Calculations on tetragonal Pb$_{2}$CsBr$_{5}$ (gap: HSE06, wavelength: 589, thickness: 500) with an independent-particle absorption spectrum (r2SCAN+rVV10, shifted to HSE06's gap) (remark: on HSE06's gap) yield an α(589 nm) of 0.00 per μm, a photovoltaic efficiency limit for an absorber thickness of 500 nm of 0.0 %, a n(589 nm) of 2.25, a double refraction for 589 nm light of 0.100 and a V$_{d}$ of 16.5.